Computed values

Calculations on Al4 Cd3 Se12 Zn4 [P1, no. 1] with r2SCANh yield a net magnetization of 0.00 μ_B/atom.

With r²SCAN, we obtain for Au2 Ir2 Sc3 [I4/mmm, no. 139] (remark: the magnetic order is undecided) a net magnetization of 0.04 μ_B/atom.

Calculations on Hg1 K3 Pd8 [Cm, no. 8] with r²SCAN (remark: the magnetic order is undecided) yield a net magnetization of 0.04 μ_B/atom.

With r²SCAN, we obtain for Ba1 Nb2 O4 [Cmm2, no. 35] a net magnetization of 0.00 μ_B/atom.